When MgCdZn₂O₄ (#123) (1 + 1 superlattice) is calculated with SevenNet-l3i5 (machine-learned potential), the elastic constant C44 is 59.98 GPa.
When MoSTe (P63mc) is calculated with PET-MAD-S 1.6+D3(BJ) (machine-learned potential), the volume is 21.1 Å³ per atom.
When Ti₂HfSiS₈ (#47) (1 + 1 superlattice) is calculated with PET-OMAD-S (machine-learned potential), the volume is 19.3 Å³ per atom.
When Sn2SeS (Pmc21) (1 + 1 superlattice) is calculated with rev-vdW-DF2, the volume is 26.1 Å³ per atom.
When HgAlGaS₄ (#82) (1 + 1 superlattice) is calculated with GW (G0W0 from PBEsol), the calculated band gap is 2.91 eV.
We ran PBE+D3(BJ) on a nanosheet of Cd₂AsI (two layers, parallel, I over a hollow) (remark: doubtful: the gap is so narrow that the bands may be crossed or inverted) and found that its calculated band gap is 0.06 eV.
We ran DFT-PBE on Ru₂NiPtGeSi₃ (#6) (1 + 1 superlattice) and found that its energy of formation is -0.53 eV per atom.
When a nanosheet of Hf₂N₂IBr (two layers, parallel, I over Br) is calculated with PBE+D3(BJ), the binding energy of the two layers is 0.253 J/m².
We ran PBE+D3(BJ) on α-BeCl2 (Ibam) and found that its hole mass (harmonic mean over directions) is 3.103 m_e.
When Fe₂TeSeS₂ (#6) (1 + 1 superlattice) is calculated with MACE-MPA-0 (machine-learned potential), the volume is 16.0 Å³ per atom.
We ran MACE-MPA-0 (machine-learned potential) on Pb₂Si₂CGe₃ (#25) and found that its energy of formation is 0.35 eV per atom.
When a nanosheet of PtO₂ (two layers, parallel, O over O) is calculated with HSE06@PBE, the electron affinity is 5.04 eV.